{"formula": "orthorhombic rhodium monosilicide", "sg": "Pnma", "case": "Nb-for-Si substitution (Nb_Si)", "xc": "RPBE on r²SCAN geometries", "remark": "not checked against measurements", "solution energy (against bulk Nb and bulk Si) [eV]": 2.24}
{"formula": "diamond cubic Si", "sg": "Fd-3m", "case": "Au on Si's site next to Ga on Si's site, charge -1, spin 1/2, about Cs symmetry, nucleus: Si with 3 Si at 2.34 to 2.37 Å and 1 Ga at 2.39 Å, 4.49 Å from the atom with the most spin, mean of 2 alike", "xc": "PBEsol on HSE06 geometries", "remark": "the isotropic part lacks core polarization", "isotropic ²⁹Si hyperfine coupling a [MHz]": -9.15, "axial ²⁹Si hyperfine coupling b (A∥ = a + 2b) [MHz]": -3.06}
{"formula": "α-cristobalite SiO2(101) with 4.9 single silanols per nm²", "case": "reaction O-SnMe3* + NH3 → O-SnMe2(NH2)* + CH4 (co-reactant's ligand exchange; following O-H* + SnMe4 → O-SnMe3* + CH4; the grafted Sn is bonded to one O of the surface), 1.63 nm² cell", "xc": "r²SCAN+rVV10", "change in the cell's outward dipole (after the step, with any gaseous product gone, from the surface before the step) [e Å]": 0.36}
{"formula": "3C-carborundum", "sg": "F-43m", "case": "H-C pair (H_i–C_Si), 3C polytype, charge 0, C3v symmetry", "xc": "HSE06 at r²SCAN's lattice", "bond length H-C (the shortest at the defect) [Å]": 1.093, "mean distance from C to 3 C neighbours (for the defect's C) [Å]": 1.574}
{"formula": "amorphous In-Ga-Zn oxide (In:Ga:Zn = 10:1:1)", "case": "O atom (bonded to 3 In and 1 Zn at 1.89 to 2.25 Å), defect-free, quenched sample 6", "xc": "r²SCAN with semicore states", "remark": "such values missed their lab check; a learned potential made the glass", "quadrupole coupling C_Q of ¹⁷O [MHz]": -1.32}
{"formula": "B-ditantalum pentoxide", "sg": "C2/c", "case": "Bi-for-Ta substitution (Bi_Ta)", "xc": "HSE06", "remark": "this charge state isn't settled", "distance from the Bi atom to its nearest neighbour, O (charge +2) [Å]": 1.97, "displacement of the Bi atom from the lattice site (charge +2) [Å]": 0.27}
{"formula": "tetragonal (P42/nmc) HfO2 with Sr on 6.25% of the cation sites and Mo on 6.25% of the cation sites", "case": "stress-free, one quasi-random Hf28Sr2Mo2O64 cell", "xc": "r²SCAN+rVV10", "remark": "not checked against measurements; the tetragonal cell is distorted, and is tetragonal only on average", "mean optical permittivity": 4.82}
{"formula": "reaction Cu(acac)2(g) + CH3CH2OH(g) → Cu(s) + 2 Hacac(g) + CH3CHO(g)", "case": "Hacac: acetylacetone (enol), acac: acetylacetonate", "xc": "RPBE//rev-vdW-DF2", "remark": "this method missed its lab check, putting depositions too far uphill", "electronic reaction energy [eV]": -0.41, "reaction free energy with each gas at 1 bar (200 °C) [eV]": -1.36, "reaction free energy with each gas at 1 bar (300 °C) [eV]": -1.53, "reaction free energy with each gas at 1 bar (400 °C) [eV]": -1.69}
{"formula": "As-doped CdTe (F-43m, 2.3×10²⁰ cm⁻³, 1.56% of Te sites substituted)", "case": "ordered doping with neutral centers, lattice parameters constrained to undoped r2SCAN+rVV10 values, excluding spin-orbit coupling", "xc": "TASK on r²SCAN geometries", "remark": "not checked against measurements", "shift on doping of the lowest level into which the valence band edge splits [eV]": -0.251, "spectral weight of the lowest level into which the valence band edge splits [%]": 10, "shift on doping of the second-lowest level into which the valence band edge splits [eV]": 0.060, "spectral weight of the second-lowest level into which the valence band edge splits [%]": 90}
{"formula": "Er-doped polar orthorhombic Hf0.5Zr0.5O2 (Pca2₁) with Er on 6.25% of cation sites and charge-compensating vacancies on 1.56% of O sites", "case": "(111) film, +2% biaxial strain, Hf15Zr15Er2O63 SQS cell, homogeneous polarization switching via Pbcm with O crossing the cation planes", "xc": "r²SCAN+rVV10", "remark": "not checked against measurements", "switching barrier [meV per formula unit]": 160.7, "energy of the reversed state relative to the start, with the dopants left in place [meV per formula unit]": -2.8, "spontaneous polarization (half the charge switched along c) [μC/cm²]": 69.8, "spontaneous polarization (normal to the film) [μC/cm²]": 39.7}
{"formula": "the reaction cyclo[C(CH)CCCHCH(O)]* + O* → cyclo[C(CH)CCCCH(O)]* + OH* on Ir(100)", "xc": "optB88-vdW//rev-vdW-DF2", "remark": "not checked against measurements", "reaction energy (each species adsorbed separately) [eV]": 0.44}
{"formula": "vacuum-separated HfO2 (211) slab containing 5 cation planes and constructed from the antipolar orthorhombic structure (space group Pbca)", "case": "indices based on a 10.0 × 5.2 × 5.0 Å unit cell, F substituted for 4 O per 89 Å² on each face, 2 F per O removed", "xc": "r²SCAN+rVV10", "remark": "not checked against measurements; the k-mesh can miss a band edge", "ionisation energy (mean of both faces) [eV]": 8.30, "electron affinity (mean of both faces) [eV]": 3.43, "calculated band gap (counting any surface states) [eV]": 4.87}
{"formula": "gaseous MoF5(SMe)", "case": "name: pentafluoro(methanethiolato)molybdenum", "xc": "PBE0-D3(BJ)//ωB97X-D3(BJ)", "remark": "not checked against measurements; the ion is at best metastable", "adiabatic ionization energy [eV]": 9.52}
{"formula": "a-InGaZnO (In:Ga:Zn = 3:2:1)", "case": "Zn atom (bonded to 4 O; 3.56 Å from the defect) at an O vacancy (charge 0; the missing O was bonded to 3 In and 1 Zn; nearest metals In at 1.9 Å, Zn at 1.9 Å, In at 2.1 Å, In at 3.2 Å and Zn at 3.5 Å)", "xc": "r2SCAN", "remark": "not checked against measurements; a learned potential made the glass; it may ionize in a larger cell; with the core hole its sign may differ", "initial-state Zn 1s binding-energy shift (relative to its element's mean in the defect-free film) [eV]": 0.06, "initial-state Zn 1s binding-energy shift (relative to the same atom without the defect) [eV]": -0.04}
{"formula": "In-Ga-O in the amorphous phase (In:Ga at. ratio 1:5)", "case": "O atom (bonded to 2 In and 2 Ga; to 1 In and 2 Ga without the defect; 1.89 Å from the defect) at an O vacancy (charge +2; the missing O was bonded to 1 In and 2 Ga; nearest metals In at 1.9 Å, Ga at 2.0 Å, Ga at 2.6 Å, Ga at 2.7 Å and In at 3.3 Å)", "xc": "r2SCAN", "remark": "such values missed their lab check; a learned potential made the glass; includes a lasting rearrangement of the glass", "quadrupole coupling C_Q of ¹⁷O [MHz]": 3.06, "field-gradient asymmetry η": 0.19}
{"formula": "H elimination from cyclo[CH2CH2CH2CH2CH2CH2]* to cyclo[CH2CH2CH2CH2CH2CH]* + H* on C49-TiSi2(021) with Si termination (axes a < c < b)", "xc": "harmonic transition-state theory on optB88-vdW//rev-vdW-DF2", "remark": "the same calculation in rev-vdW-DF2 missed its lab check on barriers", "log10 of the forward rate constant in s⁻¹ (200 °C)": -1.7, "log10 of the forward rate constant in s⁻¹ (300 °C)": 0.8, "log10 of the forward rate constant in s⁻¹ (400 °C)": 2.5, "log10 of the backward rate constant in s⁻¹ (300 °C, per site at unit coverages)": -1.9, "log10 of the reaction probability per collision from the gas (300 °C)": -10.3}
{"formula": "amorphous SiO_x (x = 1.75) in a supercell of composition Si40O70", "case": "reaction Si-O + H2 → Si-H + H-O of one molecule with one Si-O bond, scission of a representative 1.62 Å bond, with 4 O around the attacked silicon and 2 Si subtending 125° at the leaving oxygen", "xc": "PBE0-D3(BJ) on r²SCAN+rVV10 geometries", "remark": "barely checked against measurements; the glass is a bond-switching model; probably about 0.2 eV too low, to judge by coupled cluster on molecules", "transition-state energy (relative to the free gas and the empty glass) [eV]": 2.56, "activation barrier (from the molecule's lowest state beside the bond) [eV]": 2.20}
{"formula": "reaction H2* → 2 H* on Ru/Si-terminated CsCl-type RuSi(110) precovered with 8.2 Cl per nm²", "case": "slab area 0.97 × 10⁻¹⁴ cm² per cell", "xc": "harmonic transition-state theory on rev-vdW-DF2", "remark": "this method missed its lab check on clean surfaces' barriers; the layer rearranges into a higher form than its reference, and a lower one may exist; the layer has a lower arrangement that the search missed; the surface itself rearranges; the search may have missed a lower arrangement of the layer", "log10 of the forward rate constant in s⁻¹ (200 °C)": 5.0, "log10 of the forward rate constant in s⁻¹ (300 °C)": 6.3, "log10 of the forward rate constant in s⁻¹ (400 °C)": 7.3}
{"formula": "hydroxylated anatase TiO2(001), with 4.7 terminal OH per nm²", "case": "surface O atom (bonded to H and 2 Ti; 1.3 Å below the adsorbate-free surface's top heavy atom) beside intact adsorbed SiHCl3, coverage 0.78 per nm²", "xc": "r²SCAN on r²SCAN+rVV10 geometries", "remark": "the real surface's full reconstruction is left out", "Bader charge of O (ground state) [e]": -1.29, "Bader charge of O (with the core hole, counting its charge) [e]": -0.89}
{"formula": "elementary step CHNH2* + * → CNH2* + H* on Pt(111)", "xc": "harmonic transition-state theory on RPBE//rev-vdW-DF2", "log10 of the forward rate constant in s⁻¹ (200 °C)": 9.1, "log10 of the forward rate constant in s⁻¹ (300 °C)": 10.0, "log10 of the forward rate constant in s⁻¹ (400 °C)": 10.7, "log10 of the backward rate constant in s⁻¹ (300 °C, per site at unit coverages)": 2.6}
{"formula": "rhombohedral Bi3SbTe6", "sg": "R-3m", "case": "I-for-Te substitution (I_Te), chemically ordered alloy, 3a site, 6 Bi neighbors, mean bond length 3.26 Å", "xc": "DD-RSH-CAM + a hydrogenic model with r²SCAN's band mass", "remark": "spin-orbit coupling matters here, and is left out; this method missed its lab check", "transition level above valence band (+1/0) [eV]": 0.56, "transition level below conduction band (+1/0) [eV]": 0.00}
{"formula": "TaCl* → Ta* + Cl* on Al-terminated Al3Ta(110) with 8.6 C/nm² precoverage", "case": "slab area 1.4 × 10⁻¹⁴ cm² per cell", "xc": "harmonic transition-state theory on RPBE//rev-vdW-DF2", "remark": "the surface itself rearranges; the layer has a lower arrangement that the search missed; the saddle has no imaginary mode on a rigid slab; may include a further rebuilding of the surface", "log10 of the forward rate constant in s⁻¹ (200 °C)": 1.8, "log10 of the forward rate constant in s⁻¹ (300 °C)": 3.6, "log10 of the forward rate constant in s⁻¹ (400 °C)": 4.9}
{"formula": "aqueous-phase scission of the silicon–oxygen bond in Si(OH)2F-OSi(OH)3 (a molecular model for SiO2) by H3PO4", "case": "microsolvated by 6 extra waters, 1 mol/L etchant, associative route", "xc": "ωB97M-V/C-PCM//B3LYP-D4", "remark": "this method missed its lab check", "Gibbs energy of the reactant complex relative to the separated reactants (25 °C) [kJ/mol]": 6.5, "Gibbs energy of the first transition state relative to the separated reactants (Si-O forms, 25 °C) [kJ/mol]": 31.6, "Gibbs energy of the first intermediate relative to the separated reactants (adduct, 25 °C) [kJ/mol]": 23.7, "Gibbs energy of the second transition state relative to the separated reactants (H transfer, 25 °C) [kJ/mol]": 69.0, "Gibbs energy of the second intermediate relative to the separated reactants (adduct, 25 °C) [kJ/mol]": 65.2, "Gibbs energy of the third transition state relative to the separated reactants (Si-O breaks, 25 °C) [kJ/mol]": 66.0}
{"formula": "a (110) superlattice of perovskite SrTiO3 and CaTiO3", "case": "3 and 1 cation planes in turn, stress-free, space group Pnc2", "xc": "DD-PBE0 on r²SCAN+rVV10 geometries", "remark": "not checked against measurements", "calculated band gap [eV]": 3.59}